r2SCAN predicts that Zn<sub>3</sub>Mg<sub>2</sub>S<sub>2</sub>Te<sub>3</sub> (space group R3m) (remark: without LO-TO splitting) has a highest zone-center phonon frequency of 334 cm⁻¹.
r2SCAN gives Al<sub>3</sub>InP<sub>3</sub>N (space group P3m1) (remark: without LO-TO splitting) a highest zone-center phonon frequency of 713 cm⁻¹.
PBEsol+D3(BJ)+SOC gives wurtzite MgSe (space group P6<sub>3</sub>mc) (-1.5% biaxial strain in the (10-10) plane) (remark: without LO-TO splitting) a highest zone-center phonon frequency of 303 cm⁻¹.
LDA gives NbNi (space group P4/mmm) (remark: without LO-TO splitting) a highest zone-center phonon frequency of 245 cm⁻¹.
r2SCAN predicts that SnZn<sub>2</sub>SiO<sub>6</sub> (space group R3) (+3.6% biaxial strain in the (11-20) plane) (remark: without LO-TO splitting) has a highest zone-center phonon frequency of 731 cm⁻¹.
HISS gives In<sub>3</sub>Rh<sub>2</sub> (space group P-3m1) (-1.6% uniaxial strain along [0001]) (remark: without LO-TO splitting) a highest zone-center phonon frequency of 213 cm⁻¹.
r2SCAN+D3(BJ)-ATM gives Ta<sub>2</sub>O<sub>5</sub> (space group Cmmm) (+2.4% biaxial strain in the (010) plane) (remark: without LO-TO splitting) a highest zone-center phonon frequency of 859 cm⁻¹.
HSE06 gives LaThN2I (space group P21/m) (at 2 GPa) (remark: without LO-TO splitting) a highest zone-center phonon frequency of 623 cm⁻¹.
PBEsol predicts that Al<sub>4</sub>InSb<sub>3</sub>As<sub>2</sub> (space group I-4m2) (remark: without LO-TO splitting) has a highest zone-center phonon frequency of 344 cm⁻¹.
PBEsol gives RbTlInNbTe4 (space group I222) (on the lattice of CsTlInNbTe4) (remark: without LO-TO splitting) a highest zone-center phonon frequency of 267 cm⁻¹.
PBEsol gives LuSi<sub>2</sub>NbO<sub>8</sub> (space group I-4) (remark: without LO-TO splitting) a highest zone-center phonon frequency of 861 cm⁻¹.
r2SCAN gives Rh<sub>2</sub>LaB<sub>2</sub>O (space group I4/mmm) (remark: without LO-TO splitting) a highest zone-center phonon frequency of 605 cm⁻¹.